{"formula": "the coincidence interface of W(001) with TiN(001)", "case": "matched at 8:9 surface cells, rotated by 45°, TiN strained by -0.2% and -0.2%", "xc": "r2SCAN meta-GGA", "remark": "an idealized interface; a lower structure may exist", "lowest formation energy of an interfacial W vacancy (against bulk W) [eV]": 0.55, "lowest formation energy of an interfacial W interstitial (against bulk W) [eV]": 0.88}